DFT results

Q: What does LAK on r2SCAN geometries give for R3m-phase InGaZnO4 doped on the Ga site at Lu/(Lu + Ga) = 25 at.% (3.1×10²¹ Lu atoms/cm³) (non-SOC calculation, crystal with distinct Ga and Zn layers, ordered array of charge-neutral dopants, undoped lattice constants from r2SCAN) (remark: not checked against measurements)?
A: The number of itinerant carriers in the host bands per dopant is 0.00.

Task: estimate the transition-state theory on HSE06-D3(BJ)//r2SCAN+rVV10 result for the reaction [C6H3N3]H* + RuO4 → [C6H3N3]ORuO2(OH)* at a full inhibitor layer of benzotriazole (bound by benzotriazole + NH2* → C6H4N3* + NH3; 3.4 per nm²) on amorphous Si3N4 with 4.3 NH2 and 4.3 NH per nm² (1.16 nm² cell, gas at 10 Pa) (remark: not checked against measurements; its edge-sharing tetrahedra may be unusually reactive; one patch of a glass that a learned potential made; the slab has a lower form; with estimated vibrations).
Answer: log10 of the site-normalised net rate (s⁻¹) at 150 °C, parallel reactions not considered -2.3, log10 of the site-normalised net rate (s⁻¹) at 250 °C, parallel reactions not considered -1.8 and log10 of the site-normalised net rate (s⁻¹) at 350 °C, parallel reactions not considered -1.4

Q: What does HSE06 on r2SCAN+rVV10 geometries give for Ca/Hf co-substituted GaN in the layered hexagonal phase, kept flat, with cation-site fractions of 25% and 25%, respectively (fully relaxed, single Ga24Ca12Hf12N48 SQS) (remark: not checked against measurements)?
A: The ΔE vs. wurtzite (B4) is 137.7 meV per formula unit.

Task: estimate the hybrid DFT (HSE06) result for a Si dangling bond (backed by three C) near the interface of SiO2 on 4H-SiC(11-20) (0.8 Å into the 4H-SiC from interface 2) (remark: one site in one model; this method failed its lab check).
Answer: +1/0 trap level above the valence band edge of 4H-SiC 1.69 eV, ε(+1/0) relative to the conduction band minimum of 4H-SiC, measured downward 1.44 eV, Fermi level above the amorphous SiO2 VBM at which charge states +1 and 0 have equal formation energy 3.80 eV, (+1/0) charge transition level below the CBM of amorphous SiO2 3.67 eV, 0/-1 trap level above the valence band edge of 4H-SiC 2.94 eV and ε(0/-1) relative to the conduction band minimum of 4H-SiC, measured downward 0.19 eV

Task: estimate the HSE06 on r2SCAN geometries result for an In atom (with a share of the trapped electrons; neighbours O at 2.06, 2.42 and 2.43 Å; nearest metal Zn at 3.14 Å; 2.84 Å from the defect) at interstitial H (charge -1; as a hydroxyl; nearest metals In at 2.6 Å, In at 2.7 Å, Ga at 2.8 Å, In at 2.8 Å and In at 3.0 Å) in amorphous InGaZnO4 (cooled at 270 K/ps) (remark: such values missed their lab check, which had only other elements; a learned potential made the glass; metals trap two of the electrons, and in HSE06 such forms are almost never as stable as charge +1; includes a lasting rearrangement of the glass).
Answer: C_Q(¹¹⁵In) -572 MHz and quadrupolar asymmetry parameter ηQ 0.17

Q: What does B3LYP-D4/C-PCM give for the fourth transition state in the aqueous cleavage of the Si-N bond of Si(NH2)3-NHSiH3 (a cluster model of silicon nitride) by water (helped by H3PO4) (3 further explicit waters, etchant at 1 mol/L, associative path; at this point: H transfer)?
A: The Si-N bond distance (bond to the leaving group) is 1.804 Å and the magnitude of the imaginary vibrational frequency is 982 1/cm.

Task: estimate the optB88-vdW//rev-vdW-DF2 result for AlFI* → AlI* + F* on Al/Ni-terminated NiAl(110) (remark: the same calculation in rev-vdW-DF2 missed its lab check).
Answer: Ea from the adsorbed reactant 0.74 eV

Q: What does r2SCAN+rVV10 give for Sc,F-codoped t-ZrO2 (P42/nmc) with 3.12% Sc on the cation sublattice and 1.56% F on the anion sublattice (fully relaxed, single Zr31ScO63F SQS)?
A: The effective coordination number of Sc is 6.1, the average length of bonds to Sc is 2.131 Å, the effective coordination number of Zr is 6.7, the average length of bonds to Zr is 2.155 Å, the effective coordination number of O is 3.3 and the average length of bonds to O is 2.154 Å.

Q: What does HSE06-D3//r2SCAN+rVV10 give for HCl adsorbed on the hydroxylated monoclinic HfO2 (-111) surface (2.3 terminal OH/nm² and 2.3 bridging OH/nm²) (associative (non-dissociative) adsorption at 0.76 nm⁻²) (remark: not checked against measurements; at best metastable, as a reacted form is lower in r2SCAN+rVV10)?
A: The E_slab+ads − E_slab − E_ads,free is -0.60 eV.

Q: What does LAK ΔSCF on r2SCAN geometries give for an In atom (with a share of the trapped electrons; neighbours O at 2.08, 2.11, 2.21 and 2.42 Å; nearest metal In at 2.91 Å; 3.49 Å from the defect) at interstitial H (charge -1; as a hydroxyl; nearest metals Ga at 2.4 Å, In at 2.4 Å, Zn at 2.6 Å, In at 2.8 Å and In at 3.1 Å) in amorphous InGaZnO_x (In/Ga/Zn molar ratio 10/1/1) (remark: not checked against measurements; a learned potential made the glass; metals trap two of the electrons, and in HSE06 such forms are almost never as stable as charge +1; includes a lasting rearrangement of the glass; without the cell's charged background, about 0.2 eV higher per unit of positive charge)?
A: The In 3d core-level binding energy shift relative to the In average in the defect-free film is -0.23 eV.

Task: estimate the DD-RSH-CAM result for a Pb atom occupying a Si lattice site in sinoite (disilicon dinitride oxide) (remark: spin-orbit coupling matters here, and is left out; the host's gap may be too wide).
Answer: (4+/1+) defect level above the top of the valence band 0.38 eV, (4+/1+) defect level below the bottom of the conduction band 7.73 eV, (1+/0) defect level above the top of the valence band 0.87 eV, donor ionization energy (1+/0) 7.24 eV, (0/2-) defect level above the top of the valence band 4.93 eV and (0/2-) defect level below the bottom of the conduction band 3.18 eV

Task: estimate the DFT (PBEsol) result for Ta on Mo's site at the 1/2⟨111⟩ screw dislocation in molybdenum in Im-3m (b = 1/2⟨111⟩, line direction ⟨111⟩, defect spacing of 8.1 Å along the line) (remark: the same calculation in r2SCAN missed its lab check in other metals; only the best place tried, as it's hardly bound or is repelled).
Answer: Eb to the dislocation, positive if attractive 0.00 eV

Task: estimate the B2GP-PLYP-D3(BJ)//ωB97X-D3(BJ) result for gaseous GeH3F (name: fluorogermane) (remark: not checked against measurements).
Answer: adiabatic IE with rearrangement upon ionization 10.15 eV

Task: estimate the hybrid DFT (HSE06) result for an Al atom (bonded to 3 O at 1.75 to 1.79 Å and 1 N at 1.85 Å; bonded to the added N; 3.7 Å into the amorphous Al2O3 from the interface) at an O vacancy with added N (charge -1; 2.6 Å into the amorphous Al2O3 from the interface) in a stack of a-Al2O3/a-InGaZnO4 stack (remark: one small model of the interface; includes a wider rearrangement of the stack).
Answer: ground-state intrinsic atomic orbital (IAO) charge on the aluminum atom 1.27 e

Task: estimate the r2SCAN ΔSCF on r2SCAN+rVV10 geometries result for a Cl atom (in Cl3Hf; bonded to Hf; one of 3 alike) of the adsorbed product of the step O-H* + HfCl4 → O-HfCl3* + HCl on amorphous SiO2 bearing 4.1 OH groups per square nanometer (coverage 0.69 × 10¹⁴ cm⁻²) (remark: its lab check passed, but had no case like this; one small patch, and a learned potential made the glass; the surface is metastable, as it has a lower form; the product may have lower forms).
Answer: EB(Cl 2p3/2) (adsorbate-free surface E_vac = 0, calibrated to one experimental line) 204.91 eV

Q: What does DFT (r2SCAN) give for ruthenium in P6_3/mmc (relaxed [0001] tensile loading at a fixed hydrostatic pressure of 4 GPa, with the pressurized crystal as the stress and strain reference)?
A: The lateral strain in the [2-1-10] direction at 1% elongation is -0.2 %, the lateral strain in the [2-1-10] direction at 2.5% elongation is -0.6 %, the lateral strain in the [2-1-10] direction at 5% elongation is -1.0 % and the lateral strain in the [2-1-10] direction at 7.5% elongation is -1.4 %.

Task: estimate the r2SCAN ΔSCF on r2SCAN+rVV10 geometries result for a surface Cu atom (bonded to 9 Cu, and to I of the adsorbate; level with the adsorbate-free surface's top heavy atom; one of 5 alike) beside intact adsorbed HfI4 on clean Cu(111) (coverage 1.14 × 10¹⁴ cm⁻²) (remark: its lab check passed, but had no case like this).
Answer: binding energy Eb of the copper 2p3/2 level with respect to the Fermi energy after calibration to one experimental line 932.68 eV, EB(Cu 2p3/2) − EB(substrate Cu 2p3/2) -0.12 eV, Cu 2p3/2 CLS in the initial-state approximation, relative to the substrate peak -0.27 eV and relaxation contribution to the Cu 2p3/2 chemical shift with respect to the substrate peak 0.15 eV

Task: estimate the DFT (r2SCAN) result for interstitial Al in AuAl in P21/m (in an open site, not as a dumbbell, lowest such form found, cell with β = 92°).
Answer: Ω_rel (supercell size: 96 sites) 17.6 Å3

Q: What does RPBE ΔSCF on r2SCAN+rVV10 geometries give for an N atom (bonded to 2 C and Si, and to Si of the surface) of intact adsorbed SiH3(NEt2) on clean CoSi2(111) surface with Si–Co–Si trilayer termination (coverage 0.91 × 10¹⁴ cm⁻²) (remark: not checked against measurements; at best metastable, as a reacted form is lower)?
A: The core-level N 1s binding-energy shift (relative to N bonded to 2 C and Si in gaseous SiH3(NEt2), after adding the adsorbate-free surface's work function) is 0.67 eV.

Q: What does DFT (PBEsol) give for rutile TiO2 with 2 Ti replaced by La and 2 O by Cl in a supercell of 8 formula units (lowest-energy arrangement identified, zero stress, space group P1, ideal rutile cell setting with a ≤ b) (remark: not checked against measurements; the rutile cell is probably only metastable; the rutile cell is partly reconstructed)?
A: The a-axis length is 5.201 Å, the unit-cell dimension b is 5.217 Å, the lattice constant c is 3.165 Å, the V/f.u. is 41.33 Å3 and the maximum deviation from 90° of the angles between lattice vectors is 15.0 degrees.

Task: estimate the r2SCAN+rVV10 result for the 4-cation-layer rutile (P42/mnm) GeO2(101) slab in vacuum (clean surface) (remark: not checked against measurements).
Answer: tensile surface stress along the 4.40 Å in-plane lattice vector (compression negative) 0.42 N/m, surface stress σs perpendicular to the 4.40 Å cell vector (negative if compressive) 1.61 N/m and absolute value of the shear surface stress τxy with x parallel to the 4.40 Å lattice vector 0.00 N/m

Task: estimate the DFT (r2SCAN) result for Cl_O in the TaN(001)/a-HfO2/TaN(001) stack with 4.8 excess O per nm² (site coordinated to 2 Hf and 1 Ta, 2.0 Å from the electrode's surface plane at interface 1, 8.0×10¹³ cm⁻²) (remark: one site in one model).
Answer: number of electrons transferred from the defect to the electrode (Bader) 0.41, closest-neighbor bond length of the Cl atom, to Ta 2.39 Å and Bader charge on Cl -0.73 e

Task: estimate the DFT (r2SCAN) result for Ga on Hf's site next to a vacancy of O in HfZrO4 in Pc (polar orthorhombic phase, Hf and Zr in alternate (001) planes, charge -1, on the O site with 2 Hf at 2.04 to 2.14 Å and 1 Zr at 2.17 Å, atom: Ga with 3 O at 2.00 to 2.28 Å, part of the defect).
Answer: ground-state Bader charge of Ga 0.84 e

Q: What does r2SCAN on r2SCAN+rVV10 geometries give for a surface Al atom (bonded to 3 N, and to C of the adsorbate; 0.1 Å above the adsorbate-free surface's top heavy atom) beside intact adsorbed C2H4 on clean (10-10)-oriented AlN surface (coverage 1.08 × 10¹⁴ cm⁻²)?
A: The ground-state Bader charge of Al is 2.36 e and the Bader charge on Al in the core-hole state, including the charge of the hole is 2.54 e.

Task: estimate the DFT (r2SCAN) result for C on Si's site next to interstitial Cl in diamond cubic Si in Fd-3m (charge -1, Cs but nearly C3v symmetry, local vibrational mode: the 2nd highest of 3).
Answer: vibrational frequency in the harmonic approximation 721 1/cm, harmonic wavenumber for a supercell of 64 lattice sites with single-k-point sampling 697 1/cm, harmonic frequency with ¹³C substituted for ¹²C at the defect C atom 699 1/cm and harmonic wavenumber for ²⁸Si → ³⁰Si substitution at a site 1.90 Å from the C atom of the defect 718 1/cm

Task: estimate the HSE06 on r2SCAN geometries result for an O atom (bonded to 2 In and 2 Zn; 2.62 Å from the defect) at interstitial H (charge -1; as H on metal; nearest metals In at 1.8 Å, Zn at 1.9 Å, In at 2.3 Å, Ga at 2.5 Å and Zn at 3.4 Å) in amorphous InGaZnO_x (In/Ga/Zn molar ratio 5/1/3) (remark: such values missed their lab check; a learned potential made the glass; usually not the lowest form at this charge).
Answer: ¹⁷O quadrupolar coupling constant C_Q 2.62 MHz

Task: estimate the DFT (r2SCAN) result for an interstitial H atom in AlMo3 in Pm-3n (most stable position, H coordination: 3 Mo + 1 Al).
Answer: H vibrational energy ħω (lowest of three modes, frozen host lattice) 64 meV, energy quantum of the second-highest of the three localised hydrogen vibrations with the host held fixed 189 meV and energy of the highest of the three local vibrational modes of H in a frozen host lattice 189 meV

Task: estimate the DFT (PBEsol) result for the band of the bend of SH bonded to Ge (one mode per cell) at the reacting site after the step H2S(g) → SH* + H* (at two bonded surface atoms (bare Ge and bare Ge)) on otherwise hydrogen-terminated Ge(110) surface (1.4 nm² surface cell) (remark: not checked against measurements; the product may have lower forms).
Answer: per-cell infrared absorption intensity for light polarized normal to the surface 0.3 km/mol

Q: What does HSE06 on r2SCAN geometries give for an O atom (bonded to 1 Ga and 3 Zn; 3.54 Å from the defect) at an O vacancy holding two H (charge +2; as one H on metal and a hydroxyl; the missing O was bonded to 1 In, 1 Ga and 2 Zn; nearest metals Ga at 1.9 Å, Zn at 2.0 Å, Zn at 2.2 Å, In at 3.1 Å and Ga at 3.5 Å) in amorphous InGaZnO_x (In/Ga/Zn molar ratio 1/3/6) (remark: such values missed their lab check; a learned potential made the glass)?
A: The ¹⁷O quadrupolar coupling constant C_Q is 2.07 MHz.

Q: What does r2SCAN + defect scattering theory give for off-center Cl on Al's site in AlZr in Cmcm (remark: not checked against measurements)?
A: The Δρ0,avg/c in the dilute limit is 27.7 μΩ cm per at.%, the dilute-limit defect resistivity per at.% for current along a is 11.6 μΩ cm per at.%, the Δρ0,b/c in the dilute limit is 35.3 μΩ cm per at.% and the c-axis residual resistivity per atomic percent in the dilute limit is 36.2 μΩ cm per at.%.

Q: What does harmonic transition-state theory on RPBE//rev-vdW-DF2 give for the reaction Al(CH3)2Cl* → Al(CH3)Cl* + CH3* on Al-terminated θ-CuAl2(001) precovered with 15.7 Al per nm² (supercell area of 1.46 nm²) (remark: may be too fast, as any rise to the separated fragments isn't counted)?
A: The 200 °C forward rate constant, log10(k/s⁻¹) is 12.2, the 300 °C forward rate constant, log10(k/s⁻¹) is 12.3, the 400 °C forward rate constant, log10(k/s⁻¹) is 12.3 and the log10 of the reactive sticking coefficient at 300 °C is -2.7.

Task: estimate the HSE06 on r2SCAN geometries result for an O vacancy (charge +1; the missing O was bonded to 1 Ga and 2 Zn; nearest metals Ga at 1.5 Å, Zn at 2.1 Å, Zn at 2.2 Å, Ga at 2.9 Å and Ga at 3.2 Å) in amorphous gallium zinc oxide with an atomic Ga:Zn ratio of 1:1 (remark: not checked against measurements; a learned potential made the glass; this form is never the stable one in HSE06).
Answer: RMS field spread σB of the whole In, Ga and H EPR hyperfine pattern about its center of gravity 45.2 mT, overall ESR hyperfine broadening from In, Ga and H nuclei (standard deviation σ, single dominant nucleus excluded) 0.9 mT and normalized participation ratio of the spin density (~160-atom cell) 0.040